Formula & Space group & Functional & Result \\
\hline
triclinic Sr$_{2}$Fe$_{3}$O$_{8}$ & P-1, no. 2 & Boltzmann equation in the hybrid HSE06 & relative coherence contribution to the lattice thermal conductivity at 300 K (BTE, HSE06) 13.08 %; average phonon linewidth-to-frequency ratio at 300 K from the Boltzmann transport equation with HSE06 3.53 % \\
tetragonal MgHgZn$_{2}$S$_{4}$ & I-42m, no. 121 & Boltzmann equation in the hybrid HSE06 & relative coherence contribution to the lattice thermal conductivity at 300 K (BTE, HSE06) 2.00 %; lattice thermal conductivity anisotropy ratio κ$_{max}$/κ$_{min}$ at 300 K (BTE, HSE06) 1.17; HSE06 lattice thermal conductivity along the least conductive direction at 300 K 4.40 W m-1 K-1; average phonon linewidth-to-frequency ratio at 300 K from the Boltzmann transport equation with HSE06 1.70 %; mean phonon thermal conductivity at 300 K from Boltzmann transport with the HSE06 hybrid functional 4.88 W m-1 K-1 \\
Si3As4 & P-43m & Boltzmann equation in the hybrid HSE06 & relative coherence contribution to the lattice thermal conductivity at 300 K (BTE, HSE06) 1.00 %; lattice thermal conductivity anisotropy ratio κ$_{max}$/κ$_{min}$ at 300 K (BTE, HSE06) 1.00; min. principal κ$_{L}$ (300 K, BTE, HSE06) 19.18 W m-1 K-1; average phonon linewidth-to-frequency ratio at 300 K from the Boltzmann transport equation with HSE06 0.40 %; orientation-averaged phonon thermal conductivity at 300 K calculated with the HSE06 hybrid functional 19.18 W m-1 K-1 \\
rhombohedral Mg$_{3}$TeO$_{6}$ & R-3, no. 148 & Boltzmann equation in the hybrid HSE06 & relative coherence contribution to the lattice thermal conductivity at 300 K (BTE, HSE06) 8.33 %; lattice thermal conductivity anisotropy ratio κ$_{max}$/κ$_{min}$ at 300 K (BTE, HSE06) 1.01; min. principal κ$_{L}$ (300 K, BTE, HSE06) 7.44 W m-1 K-1; mean phonon Γ/ω (HSE06, 300 K) 1.8 %; mean phonon thermal conductivity at 300 K from Boltzmann transport with the HSE06 hybrid functional 7.46 W m-1 K-1 \\